First-principles data

formula	space group	case	functional	remark	result
MnRhZn6	Fm-3m	-	r2SCAN	-	E_form -0.22 eV/atom
strontianite (SrCO3)	Pnma, orthorhombic	temperature: 300, mass of: O, mass: 40.0	Boltzmann equation in the hybrid HSE06, with O's mass set to 40	-	⟨κl⟩ (300 K, BTE, HSE06, one element assigned a different mass) 1.87 W m⁻¹ K⁻¹; maximum directional κ_lat at room temperature from the phonon BTE with HSE06 force constants and an artificial mass for one element 1.98 W m⁻¹ K⁻¹; lowest directional κL at room temperature from the HSE06 phonon Boltzmann transport equation with one element's mass modified 1.75 W m⁻¹ K⁻¹; phonon thermal conductivity anisotropy (highest/lowest direction) at room temperature from the Boltzmann equation in HSE06, with mass substitution on one element 1.13; directionally averaged lattice thermal conductivity of the isotopically pure crystal at room temperature from the Boltzmann transport equation using HSE06, with an altered atomic mass for one element 1.93 W m⁻¹ K⁻¹; mean frequency-normalised phonon broadening at room temperature from HSE06 Boltzmann transport with one element's atomic mass artificially changed 3.37 %
Ag2CdSiSeS3	Cm, monoclinic	(010) surface	r2SCAN	-	surface energy per unit area 0.46 J/m2
Mg2GaSbN4	Pmn21	-	r2SCAN	-	lattice contribution to the thermal conductivity along a at room temperature (Boltzmann transport, r2SCAN functional) 76.82 W m⁻¹ K⁻¹; b-axis lattice thermal conductivity at room temperature from the Boltzmann transport equation with r2SCAN 48.17 W m⁻¹ K⁻¹; lattice thermal conductivity along [001] at room temperature obtained by solving the BTE with r2SCAN force constants 63.21 W m⁻¹ K⁻¹; Λ50 at room temperature (phonon BTE, r2SCAN) 337.1 nm; isotopically pure average lattice thermal conductivity at room temperature (r2SCAN, BTE) 65.87 W m⁻¹ K⁻¹; Γ_4ph/Γ_total of heat-carrying phonons at room temperature (r2SCAN, BTE) 2.6 %
CsSbTeO6	Imma, orthorhombic	temperature: 300	Boltzmann equation in PET-MAD, on a structure that the potential relaxed and DFT didn't	-	average κL at room temperature (MLIP, BTE) 5.97 W m⁻¹ K⁻¹; orientation-averaged phonon thermal conductivity at room temperature excluding phonon-isotope scattering (BTE with MLIP force constants) 5.99 W m⁻¹ K⁻¹; avg. phonon linewidth/frequency (300 K, BTE, ML potential) 1.42 %; relative coherence contribution to the lattice thermal conductivity at room temperature (BTE, machine-learned potential) 6.37 %; τ_4ph⁻¹/τ_tot⁻¹ for heat-carrying phonons at room temperature (machine-learned potential, Boltzmann equation) 7.5 %; phonon mean free path at which the normalized cumulative κL reaches 0.5 (BTE with an MLFF, T = 300 K) 30.8 nm
NaZn2InTe4	I-4, tetragonal	-	HSEsol	-	average volume per atom 32.0 Å^3/atom
InVO4	Cmcm, orthorhombic	-	r²SCAN+rVV10	-	shear modulus of elasticity 45 GPa; elastic modulus (E) 116 GPa
SnS2	Fd-3m	-	r²SCAN+rVV10	-	shear modulus of elasticity 31 GPa; elastic modulus (E) 77 GPa
Ti5VC5	C2/m, monoclinic	-	anisotropic Eliashberg theory in r²SCAN	-	Tc (anisotropic Eliashberg, r2SCAN) 0.6 K
LaPd8Cu4	I4/mmm, tetragonal	-	Meep, on r²SCAN	-	WGP extinction ratio at 365 nm 29.9 dB; pass-axis transmittance of the wire grid at 365 nm 67 %
Y2ZrN3	P-3m1, trigonal	(10-12) surface	r2SCAN	-	vacuum work function 1.74 eV
SrWN3	P1	-	r2SCAN	-	density ρ 7.25 g/cm³; energy above the lowest-energy combination of other phases 51 meV atom⁻¹; E_coh per atom 5.65 eV/atom
Zn2TaN3	Cmc21, orthorhombic	-	HSE06	-	calculated Eg^dir 3.67 eV; density ρ 7.71 g/cm³; energy above the lowest-energy combination of other phases -66 meV atom⁻¹
Hf3C2N	Immm, orthorhombic	-	PBEsol	-	shear modulus of elasticity 205 GPa; elastic modulus (E) 488 GPa
HfTi2	P6/mmm, hexagonal	-	r2SCAN	-	density ρ 7.94 g/cm³; energy above the lowest-energy combination of other phases -19 meV atom⁻¹; E_coh per atom 5.28 eV/atom; DOS at the Fermi level 0.57 per eV per atom
orthorhombic Sm(CO3)(OH)	P212121, orthorhombic	-	r²SCAN, static, by perturbation theory	-	max. static d_eff (all polarizations parallel) 0.21 pm/V; powder average of the second-order non-linear coefficient d at zero frequency 0.15 pm/V
K6Co2O7	P21/c, monoclinic	-	r²SCAN+U	-	shear modulus of elasticity 19 GPa; elastic modulus (E) 49 GPa
CuTiO3	P-1	-	Boltzmann equation in r²SCAN+U	-	proportion of κ_lat due to intermode phonon tunnelling at room temperature (Boltzmann transport, r²SCAN+U) 7.00 %; mean phonon Γ/ω (r2SCAN+U, 300 K) 2.5 %
Fe7Ga3	C2/m	-	r²SCAN+DMFT at 600 K with a fixed double counting	-	resistivity change with the assumed scattering rate scaled by 0.1 4 %; DMFT power factor in the paramagnetic state at 600 K 0.1 μW/(cm K²); paramagnetic DMFT electronic thermal conductivity at 600 K 11.0 W m⁻¹ K⁻¹
BiPtTe	P213, cubic	-	r2SCAN	-	E_form -0.36 eV/atom
FeRh4Si2	R-3m	-	r2SCAN	-	average volume per atom 13.6 Å^3/atom
GeSiTe3	C2/m, monoclinic	-	r²SCAN+rVV10, without spin-orbit coupling, at 300 K	-	DOS effective mass of electrons mde 0.78 m₀; hole density-of-states effective mass 1.13 m₀
K2ZnGeTe4	I-42m, tetragonal	(211) surface	r2SCAN	may be polar	surface energy per unit area 0.28 J/m2
Ca2HfO4	Pbam	-	r2SCAN	-	largest eigenvalue of κ_lat (r2SCAN, phonon BTE, T = 300 K) 14.84 W m⁻¹ K⁻¹; r2SCAN isotope effect P = (κ_pure − κ_nat)/κ_nat on the lattice thermal conductivity at room temperature 0.85 %